When negative charge carriers (e⁻) in GaInCu2Te2Se2 [#5] is calculated with HSE06 + SOC, the Seebeck coefficient at 300 K (doping 1e+18 per cm³) is -207 μV/K, the Seebeck coefficient at 300 K (doping 1e+19 per cm³) is -66 μV/K and the Seebeck coefficient at 300 K (doping 1e+20 per cm³) is -37 μV/K. When Bi2CaBa2 [#36] is calculated with r2SCAN and r2SCAN+rVV10, the largest Pockels coefficient is 4.28 pm/V, the largest n3r is 102 pm/V and the largest n3r over the permittivity along the field is 6.71 pm/V. When CsTmZnSe3 [Cmcm] is calculated with r2SCAN and r2SCAN+rVV10, the electronic permittivity is 5.05, the ionic permittivity is 5.22, the refractive index is 2.25, the birefringence is 0.300, the reflectance below the gap is 0.147 and the electronic polarisability is 23.8 Å³ per formula unit. We ran DFT-r2SCAN on Ag2F3 [#15] and found that its mean phonon frequency (Ag) is 109 cm-1 and its mean phonon frequency (F) is 224 cm-1.